- MoWS3Se (Cm): DFT (LDA) calculated band gap 0.88 eV
- In2GaAl2P5 (R3m), (11-20) surface, 4.0 Å film: DFT-PBE ionization potential 5.72 eV
- Sn2Ti2S7Se (Cm), two-dimensional (2D) nanosheet, 1 layer: DFT (LDA) density of states within about 0.2 eV of the Fermi level 0.170 states/eV per atom
- GdPd3 (Pm-3m): DFT-PBEsol mean Fermi velocity 4.672 10⁵ m/s, largest spin moment on one atom 6.805 μB
- GaCu3 (P6_3/mmc), (0001) face, 8.5 Å film: revPBE+D3(BJ) (remark: doubtful: it includes the strain energy of another functional's geometry) surface energy 2.29 J/m2
- In4GaAs2Bi3 (I-4m2), (100) face, 9.2 Å film: DFT-PBE (remark: doubtful) density of states within about 0.2 eV of the Fermi level 0.076 states/eV per atom
- Zr (Fm-3m), (001) surface, 4.5 Å film: DFT-PBEsol density of states within about 0.2 eV of the Fermi level 1.316 states/eV per atom
- ordered NiGe0.5Si0.5 (Pmc2_1), (010) face, 11.5 Å film: DFT-PBE work function 4.34 eV